Simulation summary

Within r2SCAN meta-GGA, OsKF6 (R-3, No. 148) is found to have a K/μ of 1.74, a longitudinal sound velocity vL of 2.72 km s⁻¹, a transverse wave speed cT of 1.55 km s⁻¹, a mean sound speed of 1.73 km s⁻¹, a ΘD of 210 K and a theoretical minimum κL of 0.54 W/m-K.
Within r2SCAN meta-GGA, BaUO6PF (P2_1/c, No. 14) is found to have a K/μ of 1.97, a longitudinal sound velocity vL of 4.16 km s⁻¹, a transverse wave speed cT of 2.29 km s⁻¹, a mean sound speed of 2.55 km s⁻¹, a ΘD of 307 K and a theoretical minimum κL of 0.79 W/m-K.
Within r2SCAN meta-GGA, colquiriite-type AlSrLiF6 is found to have a K/μ of 2.06, a longitudinal sound velocity vL of 5.62 km s⁻¹, a transverse wave speed cT of 3.05 km s⁻¹, a mean sound speed of 3.40 km s⁻¹, a ΘD of 435 K and a theoretical minimum κL of 1.2 W/m-K.
W3Mo (R-3m) was studied in r2SCAN meta-GGA (remark: metallic, and in good metals electrons carry most of the heat), where its K/μ equals 2.03, its longitudinal sound velocity vL equals 5.50 km s⁻¹, its transverse wave speed cT equals 3.00 km s⁻¹, its mean sound speed equals 3.34 km s⁻¹, its ΘD equals 396 K and its theoretical minimum κL equals 1.0 W/m-K.
Within r2SCAN meta-GGA, Ga7Co5Y (Imm2, No. 44) (remark: metallic, and in good metals electrons carry most of the heat) is found to have a K/μ of 1.76, a longitudinal sound velocity vL of 5.38 km s⁻¹, a transverse wave speed cT of 3.06 km s⁻¹, a mean sound speed of 3.40 km s⁻¹, a ΘD of 420 K and a theoretical minimum κL of 1.1 W/m-K.
ZnSrAsO (P-3m1, No. 164) was studied in r2SCAN meta-GGA, where its K/μ equals 1.99, its longitudinal sound velocity vL equals 4.86 km s⁻¹, its transverse wave speed cT equals 2.66 km s⁻¹, its mean sound speed equals 2.97 km s⁻¹, its ΘD equals 328 K and its theoretical minimum κL equals 0.78 W/m-K.
La4PS3 (I4/mmm, No. 139) was studied in r²SCAN+rVV10 (remark: metallic, and in good metals electrons carry most of the heat), where its K/μ equals 1.83, its longitudinal sound velocity vL equals 5.19 km s⁻¹, its transverse wave speed cT equals 2.92 km s⁻¹, its mean sound speed equals 3.25 km s⁻¹, its ΘD equals 327 K and its theoretical minimum κL equals 0.70 W/m-K.
Within r2SCAN meta-GGA, AlAu6Mg8 (R-3, No. 148) (remark: metallic, and in good metals electrons carry most of the heat) is found to have a K/μ of 2.21, a longitudinal sound velocity vL of 3.97 km s⁻¹, a transverse wave speed cT of 2.11 km s⁻¹, a mean sound speed of 2.36 km s⁻¹, a ΘD of 260 K and a theoretical minimum κL of 0.63 W/m-K.
MoDyO4Br (P-1, No. 2) was studied in r2SCAN meta-GGA, where its K/μ equals 1.88, its longitudinal sound velocity vL equals 3.49 km s⁻¹, its transverse wave speed cT equals 1.95 km s⁻¹, its mean sound speed equals 2.17 km s⁻¹, its ΘD equals 248 K and its theoretical minimum κL equals 0.61 W/m-K.
La4Ba2As3N2 (I4/mmm, No. 139) was studied in r²SCAN+rVV10 (remark: metallic, and in good metals electrons carry most of the heat), where its K/μ equals 2.07, its longitudinal sound velocity vL equals 4.12 km s⁻¹, its transverse wave speed cT equals 2.23 km s⁻¹, its mean sound speed equals 2.49 km s⁻¹, its ΘD equals 244 K and its theoretical minimum κL equals 0.52 W/m-K.
Within r²SCAN+rVV10, C7H13ClOPdS (P-1, No. 2) is found to have a K/μ of 1.89, a longitudinal sound velocity vL of 3.37 km s⁻¹, a transverse wave speed cT of 1.88 km s⁻¹, a mean sound speed of 2.09 km s⁻¹, a ΘD of 295 K and a theoretical minimum κL of 0.89 W/m-K.
Y247 (Cu7Y2Ba4O15) was studied in r2SCAN meta-GGA (remark: metallic, and in good metals electrons carry most of the heat), where its K/μ equals 2.23, its longitudinal sound velocity vL equals 5.58 km s⁻¹, its transverse wave speed cT equals 2.95 km s⁻¹, its mean sound speed equals 3.30 km s⁻¹, its ΘD equals 414 K and its theoretical minimum κL equals 1.1 W/m-K.
WTeBr9 (P2_1/m, No. 11) was studied in r²SCAN+U+rVV10, where its K/μ equals 1.92, its longitudinal sound velocity vL equals 2.05 km s⁻¹, its transverse wave speed cT equals 1.13 km s⁻¹, its mean sound speed equals 1.26 km s⁻¹, its ΘD equals 118 K and its theoretical minimum κL equals 0.24 W/m-K.
Within r2SCAN meta-GGA, W2BiAgO8 (I-4, No. 82) is found to have a K/μ of 3.25, a longitudinal sound velocity vL of 3.91 km s⁻¹, a transverse wave speed cT of 1.82 km s⁻¹, a mean sound speed of 2.05 km s⁻¹, a ΘD of 257 K and a theoretical minimum κL of 0.74 W/m-K.
Pt2Pd9Mn (P4/mmm, No. 123) was studied in r2SCAN meta-GGA (remark: metallic, and in good metals electrons carry most of the heat), where its K/μ equals 3.00, its longitudinal sound velocity vL equals 4.59 km s⁻¹, its transverse wave speed cT equals 2.20 km s⁻¹, its mean sound speed equals 2.48 km s⁻¹, its ΘD equals 299 K and its theoretical minimum κL equals 0.82 W/m-K.
Within r2SCAN meta-GGA, Ag7Mg2Sr3 (R-3m, No. 166) (remark: metallic, and in good metals electrons carry most of the heat) is found to have a K/μ of 3.10, a longitudinal sound velocity vL of 3.41 km s⁻¹, a transverse wave speed cT of 1.62 km s⁻¹, a mean sound speed of 1.82 km s⁻¹, a ΘD of 190 K and a theoretical minimum κL of 0.45 W/m-K.
InSb2Se (R3m) was studied in r²SCAN+rVV10 (remark: metallic, and in good metals electrons carry most of the heat), where its K/μ equals 2.85, its longitudinal sound velocity vL equals 2.91 km s⁻¹, its transverse wave speed cT equals 1.42 km s⁻¹, its mean sound speed equals 1.60 km s⁻¹, its ΘD equals 155 K and its theoretical minimum κL equals 0.34 W/m-K.
CaPt4Sn12 (Im-3) was studied in r2SCAN meta-GGA (remark: metallic, and in good metals electrons carry most of the heat), where its K/μ equals 5.98, its longitudinal sound velocity vL equals 3.43 km s⁻¹, its transverse wave speed cT equals 1.27 km s⁻¹, its mean sound speed equals 1.44 km s⁻¹, its ΘD equals 147 K and its theoretical minimum κL equals 0.39 W/m-K.
Within r2SCAN meta-GGA, Ga3In2P3S3 (Pmm2, No. 25) is found to have a K/μ of 1.88, a longitudinal sound velocity vL of 4.62 km s⁻¹, a transverse wave speed cT of 2.58 km s⁻¹, a mean sound speed of 2.87 km s⁻¹, a ΘD of 300 K and a theoretical minimum κL of 0.67 W/m-K.
ZnRbP (P-6m2, No. 187) was studied in r²SCAN+rVV10, where its K/μ equals 1.45, its longitudinal sound velocity vL equals 4.53 km s⁻¹, its transverse wave speed cT equals 2.72 km s⁻¹, its mean sound speed equals 3.01 km s⁻¹, its ΘD equals 304 K and its theoretical minimum κL equals 0.64 W/m-K.
CoFeTa4 (I422, No. 97) was studied in r2SCAN meta-GGA (remark: metallic, and in good metals electrons carry most of the heat), where its K/μ equals 2.96, its longitudinal sound velocity vL equals 4.56 km s⁻¹, its transverse wave speed cT equals 2.20 km s⁻¹, its mean sound speed equals 2.48 km s⁻¹, its ΘD equals 295 K and its theoretical minimum κL equals 0.80 W/m-K.
Cd2EuP2 (P-3m1, No. 164) was studied in r2SCAN meta-GGA, where its K/μ equals 1.60, its longitudinal sound velocity vL equals 4.20 km s⁻¹, its transverse wave speed cT equals 2.45 km s⁻¹, its mean sound speed equals 2.72 km s⁻¹, its ΘD equals 284 K and its theoretical minimum κL equals 0.62 W/m-K.
GaAgMg4 (C2/m, No. 12) was studied in r2SCAN meta-GGA (remark: metallic, and in good metals electrons carry most of the heat), where its K/μ equals 2.57, its longitudinal sound velocity vL equals 4.48 km s⁻¹, its transverse wave speed cT equals 2.27 km s⁻¹, its mean sound speed equals 2.54 km s⁻¹, its ΘD equals 280 K and its theoretical minimum κL equals 0.69 W/m-K.
Rh5Sc (Cmmm, No. 65) was studied in r2SCAN meta-GGA (remark: metallic, and in good metals electrons carry most of the heat), where its K/μ equals 1.98, its longitudinal sound velocity vL equals 5.92 km s⁻¹, its transverse wave speed cT equals 3.25 km s⁻¹, its mean sound speed equals 3.62 km s⁻¹, its ΘD equals 442 K and its theoretical minimum κL equals 1.2 W/m-K.
Within r²SCAN+U, MnCu6O8 (Fm-3m, No. 225) is found to have a K/μ of 4.32, a longitudinal sound velocity vL of 6.23 km s⁻¹, a transverse wave speed cT of 2.62 km s⁻¹, a mean sound speed of 2.96 km s⁻¹, a ΘD of 382 K and a theoretical minimum κL of 1.2 W/m-K.
Sc2PtP (Amm2) was studied in r2SCAN meta-GGA (remark: metallic, and in good metals electrons carry most of the heat), where its K/μ equals 2.05, its longitudinal sound velocity vL equals 5.41 km s⁻¹, its transverse wave speed cT equals 2.94 km s⁻¹, its mean sound speed equals 3.28 km s⁻¹, its ΘD equals 372 K and its theoretical minimum κL equals 0.91 W/m-K.
CdMgTe2 (P-4m2, No. 115) was studied in r²SCAN+rVV10, where its K/μ equals 3.05, its longitudinal sound velocity vL equals 3.48 km s⁻¹, its transverse wave speed cT equals 1.66 km s⁻¹, its mean sound speed equals 1.87 km s⁻¹, its ΘD equals 172 K and its theoretical minimum κL equals 0.36 W/m-K.
Within r2SCAN meta-GGA, Pt2SrO4 (P-1, No. 2) (remark: metallic, and in good metals electrons carry most of the heat) is found to have a K/μ of 2.24, a longitudinal sound velocity vL of 4.58 km s⁻¹, a transverse wave speed cT of 2.42 km s⁻¹, a mean sound speed of 2.70 km s⁻¹, a ΘD of 340 K and a theoretical minimum κL of 0.93 W/m-K.
Within r2SCAN meta-GGA, AuMgY (P-62m, No. 189) (remark: metallic, and in good metals electrons carry most of the heat) is found to have a K/μ of 3.04, a longitudinal sound velocity vL of 3.81 km s⁻¹, a transverse wave speed cT of 1.82 km s⁻¹, a mean sound speed of 2.05 km s⁻¹, a ΘD of 216 K and a theoretical minimum κL of 0.52 W/m-K.
RuY2O6 (P2_1/c, No. 14) was studied in r2SCAN meta-GGA, where its K/μ equals 1.85, its longitudinal sound velocity vL equals 5.17 km s⁻¹, its transverse wave speed cT equals 2.90 km s⁻¹, its mean sound speed equals 3.23 km s⁻¹, its ΘD equals 411 K and its theoretical minimum κL equals 1.1 W/m-K.
IrLaSr (P2_1/m, No. 11) was studied in r2SCAN meta-GGA (remark: metallic, and in good metals electrons carry most of the heat), where its K/μ equals 3.10, its longitudinal sound velocity vL equals 2.81 km s⁻¹, its transverse wave speed cT equals 1.33 km s⁻¹, its mean sound speed equals 1.50 km s⁻¹, its ΘD equals 140 K and its theoretical minimum κL equals 0.30 W/m-K.
Within r2SCAN meta-GGA, Nb2NdCsO7 (P4/mmm, No. 123) is found to have a K/μ of 1.77, a longitudinal sound velocity vL of 5.10 km s⁻¹, a transverse wave speed cT of 2.90 km s⁻¹, a mean sound speed of 3.22 km s⁻¹, a ΘD of 384 K and a theoretical minimum κL of 0.97 W/m-K.